[r2SCAN meta-GGA] Nb1 Si4 V2 Zr1 [Pmm2]: ΔHf = -0.35 eV/atom
[DFT (PBE)] Mg1 Sn2 Te8 Zn5 [P3m1]: ΔHf = -0.38 eV/atom
[DFT-LDA] Hg1 Pb3 S4 [R-3m]: ΔHf = -0.61 eV/atom
[r2SCAN meta-GGA] Mo4 S7 Se1 [R3m] (remark: doubtful: it includes the strain energy of another functional's geometry): ΔHf = -0.72 eV/atom
[DFT (PBE)] Al9 Fe3 Tm2 [Cmcm]: ΔHf = -0.41 eV/atom
[DFT (PBEsol)] PbSc2ZrO6 [I-42m]: ΔHf = -2.89 eV/atom
[DFT (PBEsol)] fluorite-type SiO2 [Fm-3m]: ΔHf = -1.73 eV/atom; vs experiment: SiO2 (phase not stated): formation enthalpy = -910.9 kJ/mol, or -3.147 eV/atom (298 K)
[r2SCAN meta-GGA] Ag1 Bi1 O2 [R-3m] (remark: doubtful: it includes the strain energy of another functional's geometry): ΔHf = -0.81 eV/atom
[PET-MAD-S 1.6 (machine-learned potential)] Br4 F2 Na3 Sc1 [I4/mmm]: ΔHf = -2.36 eV/atom
[DFT (PBE)] Ge1 Mo1 Si1 [P4/mmm] (remark: doubtful: it includes the strain energy of another functional's geometry): ΔHf = -0.28 eV/atom
[MACE-MPA-0 (machine-learned potential)] Bi1 O6 Pb2 Ta1 [Fm-3m]: ΔHf = -1.78 eV/atom
[r2SCAN meta-GGA] Ge3 N8 Si2 Sn1 [Pm]: ΔHf = -0.41 eV/atom
[PET-OMAD-S (machine-learned potential)] Al2 Ga1 In1 N4 [Cm]: ΔHf = -0.83 eV/atom
[DFT (PBE)] O8 Si2 Sn1 Ti1 [I-4m2] (remark: doubtful: it includes the strain energy of another functional's geometry): ΔHf = -2.36 eV/atom
[DFT (PBEsol)] RbNbS3 [Amm2]: ΔHf = -1.03 eV/atom
[DFT-LDA] BiVS4 [P-6m2] (remark: doubtful: it includes the strain energy of another functional's geometry): ΔHf = -0.35 eV/atom
[revPBE] MoHfCN [P4/mmm] (remark: doubtful: it includes the strain energy of another functional's geometry): ΔHf = -0.51 eV/atom
[r²SCAN+D3(BJ)] As2 B3 Ga1 N2 [Cm] (remark: doubtful: it includes the strain energy of another functional's geometry): ΔHf = -0.24 eV/atom
[DFT (PBE)] Fe1 Mn2 Ni3 [Cmmm] (remark: doubtful: it includes the strain energy of another functional's geometry): ΔHf = 0.10 eV/atom
[DFT (PBEsol)] Nb1 O6 Sr2 Zr1 [P4/mmm]: ΔHf = -3.15 eV/atom
[DFT (PBEsol)] Hf1 Se4 Sn1 [Cm]: ΔHf = -0.61 eV/atom
[TPSS] Ge1 O8 Si3 [P321] (remark: doubtful: it includes the strain energy of another functional's geometry): ΔHf = -2.57 eV/atom
[DFT (PBEsol)] beta-quartz GeO2: ΔHf = -1.61 eV/atom; vs experiment: GeO2 (phase not stated): formation enthalpy = -131.7 kcal/mol, or -1.904 eV/atom (298 K)
[DFT (PBE)] Ga1 In6 Sb7 [R3m]: ΔHf = -0.12 eV/atom
[DFT (PBEsol)] Pt2 Si3 [P63/mmc]: ΔHf = -0.59 eV/atom
[TPSS] As2 In3 Sb1 [I-4m2]: ΔHf = -0.14 eV/atom
[MACE-MPA-0 (machine-learned potential)] Ga1 N2 Sc1 [P3m1]: ΔHf = -1.06 eV/atom
[DFT (PBE)] La11Fe4In9 [Cmmm]: ΔHf = -0.31 eV/atom
[DFT (PBEsol)] Au1 Ni1 Pd1 Sn1 [P3m1]: ΔHf = 0.13 eV/atom
[PET-OMat-S (machine-learned potential)] Ga1 In3 Se2 Te2 [F222]: ΔHf = -0.33 eV/atom
[PBE+D3(BJ)] Al2 As1 Sb1 [R3m]: ΔHf = -0.23 eV/atom
[DFT (PBEsol)] Al2 O6 Sr1 Ti1 [I-42m]: ΔHf = -2.87 eV/atom